Computed values

Task: estimate the r2SCAN with spin-orbit coupling result for CdI2-type zirconium(IV) selenide.
Answer: spin splitting at the valence edge in r2SCAN 0.000 meV, linear coefficient of the valence edge's spin splitting in r2SCAN 0.00 eV Å, share of Rashba's pattern in the valence edge's spins in r2SCAN 0.00 %, spin splitting at the conduction edge in r2SCAN 0.000 meV and linear coefficient of the conduction edge's spin splitting in r2SCAN 0.00 eV Å

Q: What does r2SCAN with spin-orbit coupling give for RbSbF5 [P1]?
A: The spin splitting at the valence edge in r2SCAN is 1 meV, the linear coefficient of the valence edge's spin splitting in r2SCAN is 0.04 eV Å, the share of Rashba's pattern in the valence edge's spins in r2SCAN is 0.00 %, the spin splitting at the conduction edge in r2SCAN is 0.000 meV and the linear coefficient of the conduction edge's spin splitting in r2SCAN is 0.03 eV Å.

Task: estimate the r2SCAN with spin-orbit coupling result for Sb2TeSe2 [R3m].
Answer: spin splitting at the valence edge in r2SCAN 158 meV, linear coefficient of the valence edge's spin splitting in r2SCAN 1.68 eV Å, share of Rashba's pattern in the valence edge's spins in r2SCAN 100 %, share of the valence edge's spins on one axis in r2SCAN 50 % and overall share of the valence edge's spins on one axis in r2SCAN 50 %